Simulation summary

reaction Ti(N(CH3)2)2Cl2* + H* → Ti(N(CH3)2)2Cl* + HCl* on Si-terminated C54-TiSi2(111) precovered with 13.9 H per nm², periodic surface cell of 1.36 square nanometres | rev-vdW-DF2 (remark: the barrier may be too high, as the path starts above the reactants' lowest state; the surface itself rearranges; the layer rearranges into a higher form than its reference, and a lower one may exist; may include a further rebuilding of the surface) | r(Ti···Cl) of the scissile bond in the transition structure 3.20 Å | Cl···H distance in the TS geometry (bond making) 1.35 Å | magnitude of the TS imaginary frequency with the slab atoms held fixed 73 cm^-1 | net QTAIM charge on the adsorbate in the transition state 0.39 e | zero-point energy contribution to the forward activation barrier -0.05 eV
reaction TiCpCl3* → TiCpCl2* + Cl* on Al-terminated γ-TiAl(110) precovered with 5.8 C2H5 per nm², periodic surface cell of 1.37 square nanometres | rev-vdW-DF2 (remark: the surface itself rearranges; the layer rearranges into a higher form than its reference, and a lower one may exist; may include a further rebuilding of the surface; a lower path, on which other bonds change too, may exist) | r(Ti···Cl) of the scissile bond in the transition structure 4.64 Å | magnitude of the TS imaginary frequency with the slab atoms held fixed 49 cm^-1 | net QTAIM charge on the adsorbate in the transition state -0.87 e | zero-point energy contribution to the forward activation barrier -0.04 eV